Simulation summary

ωB97M-V//ωB97X-D3(BJ) run on gas-phase dissociative ionization e⁻ + WCpH → WH⁺ + Cp + 2 e⁻ (remark: not checked against measurements) finished: 0 K thermochemical limit for the reaction = 12.05 eV